Calculated properties

A neutral carbon interstitial (C(i)) in HfTa2Nb2C5 [C2/m] (supercell of 30 atoms) was studied in DFT (r2SCAN), where its electronic density of states near the Fermi level (within about 0.4 eV) equals 0.286 states/eV per atom.
A cesium atom occupying a barium lattice site (Cs(Ba)) in BaCuN [P42/mmc] (1 out of 8) was studied in DFT-PBEsol, where its electronic density of states near the Fermi level (within about 0.4 eV) equals 0.372 states/eV per atom.
An indium atom occupying a tin lattice site (In(Sn)) (6-fold site) in LaRh6Sn4 [P-6m2] (dopant: In, 12.5%) was studied in HISS, where its electronic density of states near the Fermi level (within about 0.4 eV) equals 0.316 states/eV per atom.
Within DFT (LDA), an arsenic atom occupying a tellurium lattice site (As(Te)) in Ti2Te3 [R-3] (1 out of 18) is found to have an electronic density of states near the Fermi level (within about 0.4 eV) of 0.799 states/eV per atom.